- Zn2BeSe3 in Cmc21, No. 36: r2SCAN+rVV10 magnetic moment per atom 0.0 μB per atom
- copper trifluoride (CuF3) in R-3c, No. 167: r2SCAN+U+rVV10 magnetic moment per atom 0.0 μB per atom
- RbCuCoO2 in P21, No. 4: r2SCAN+U (remark: the magnetic order is undecided) magnetic moment per atom 0.1 μB per atom
- LaCdAsO in P4/nmm, No. 129: r2SCAN+rVV10 magnetic moment per atom 0.0 μB per atom
- BeSnBi2 in P3m1, No. 156: r2SCAN+rVV10 magnetic moment per atom 0.0 μB per atom
- Co2Sn3Te3 in R-3, No. 148: r²SCAN magnetic moment per atom 0.0 μB per atom
- ZnScO in R-3m, No. 166: r²SCAN magnetic moment per atom 0.0 μB per atom
- YAu3O3 in I4132, No. 214: r²SCAN magnetic moment per atom 0.0 μB per atom
- YTi3Mo2Fe12 in P-62m: r²SCAN magnetic moment per atom 1.4 μB per atom
- CaGe2Bi2 in P-1, No. 2: r²SCAN magnetic moment per atom 0.0 μB per atom
- Co3Ni2PdCu4 in P4/mmm, No. 123: r²SCAN (remark: the magnetic order is undecided) magnetic moment per atom 0.0 μB per atom
- CuAgBi in P-1: r2SCAN+rVV10 magnetic moment per atom 0.0 μB per atom
- arsenious oxide (As2O3) in P21, No. 4: HSE06+D3 magnetic moment per atom 0.0 μB per atom
- Mn3Ir5Al4 in P4mm, No. 99: r²SCAN magnetic moment per atom 0.0 μB per atom
- SrSn8 in P-3m1, No. 164: r2SCAN+rVV10 magnetic moment per atom 0.0 μB per atom
- Na2AgSiO4 in P4/nmm, No. 129: HSE06 magnetic moment per atom 0.0 μB per atom
- WSe5 in P-1, No. 2: r2SCAN+rVV10 magnetic moment per atom 0.0 μB per atom
- Ti5C2S in Cmcm: r²SCAN magnetic moment per atom 0.0 μB per atom
- Lu4Cu2O7 in P21/m, No. 11: r²SCAN magnetic moment per atom 0.0 μB per atom
- Cu4WSe5 in P-421m, No. 113: r2SCAN+rVV10 (remark: the magnetic order is undecided) magnetic moment per atom 0.0 μB per atom
- Zn2TiTe4 in Pnnm, No. 58: r2SCAN+rVV10 (remark: the magnetic order is undecided) magnetic moment per atom 0.0 μB per atom
- BaMnCoGa2P in P4/nmm, No. 129: r²SCAN magnetic moment per atom 0.0 μB per atom
- CrAu7Bi in Pm: r²SCAN magnetic moment per atom 0.0 μB per atom
- NiPd2Cu in P4/mmm, No. 123: PBEsol magnetic moment per atom 0.2 μB per atom